Computed values

Ni<sub>4</sub>As<sub>3</sub>Se<sub>5</sub> (R3), neutral As-on-Se antisite defect (site 3 of 3), supercell of 24 atoms by PBEsol => density of states within about 0.4 eV of the Fermi level 0.504 states/eV per atom
SrSi2 (P4332), Ga substituting for Si, 1 in 16 by PBE (remark: doubtful: it includes the strain energy of another functional's geometry) => substitution energy -0.21 eV
ordered Ga<sub>0.75</sub>Al<sub>0.25</sub>As (Pmm2), Zn substituting for Al, substituted fraction x = 1/4 by PET-OMat-S (machine-learned potential) => substitution energy 0.68 eV
Ti2InC (P63/mmc) by PBEsol => lattice constant a 3.108 Å, lattice constant c 14.03 Å, density 6.300 g/cm³, mean distance to the nearest neighbour 2.330 Å, shortest distance between two atoms 2.106 Å; vs experiment: a = 3.13, c = 14.06 Å (MAX phase), density = 6.19 g/cm³ (X-ray diffraction)